| crystal | space group | system | method | remark | result |
|---|---|---|---|---|---|
| amorphous In-Ga-Zn oxide (In:Ga:Zn = 3:1:1) | - | O atom (bonded to 2 In and 2 Zn at 2.12 to 2.14 Å), defect-free, quenched sample 8 | r2SCAN with semicore states | such values missed their lab check; a learned potential made the glass | ¹⁷O quadrupolar coupling constant C_Q 2.55 MHz |
| Al<sub>3</sub>Zr | I4/mmm, No. 139 | freestanding 1.15-nm-diameter nanowire oriented along the [100] direction, D023, Al<sub>18</sub>Zr<sub>6</sub> per 24-atom repeat, 300 K, conduction along the wire | RPBE on rescaled r2SCAN geometries | not checked against measurements; functionals differ widely on its moments | ballistic conductance for a Fermi level shift of -0.2 eV 4.19 G₀; ballistic conductance for a Fermi level shift of -0.1 eV 2.85 G₀; ballistic conductance for a Fermi level shift of +0.1 eV 4.02 G₀; ballistic conductance for a Fermi level shift of +0.2 eV 4.48 G₀ |
| aqueous conversion of [SnI(H2O)5]⁺ (pentagonal pyramidal, singlet) to [SnI(H2O)3]⁺ (seesaw, singlet) | - | stoichiometry completed with H₂O(l) | ωB97M-V/SMD//B3LYP-D4 with 12 explicit outer waters and a learned potential's vibrations | not checked against measurements; unsure by about 10 kJ/mol | ΔG⦵ at 25 °C 1.0 kJ mol⁻¹ |
| HfO<sub>2</sub> | Pca2<sub>1</sub>, No. 29 | defect pair of hafnium-site magnesium and hafnium-site scandium, charge 0, spin 1/2, about C1 symmetry, nucleus: O with 2 Hf at 2.12 to 2.16 Å and 1 Mg at 2.43 Å, with the most spin | hybrid DFT (HSE06) | a lower, rearranged state exists; the electron may be partly the host's own | ¹⁷O hyperfine coupling (A<sub>xx</sub> + A<sub>yy</sub> + A<sub>zz</sub>)/3 -44.9 MHz; axial component of the ¹⁷O hyperfine tensor, (A∥ − A<sub>iso</sub>)/2 -121 MHz; ¹⁷O quadrupole coupling constant -13.9 MHz; η<sub>Q</sub> 0.16; spin-up minus spin-down electron count in the atom's Voronoi cell 0.802 electrons; s-orbital spin population in the atom's PAW sphere 0.011 electrons |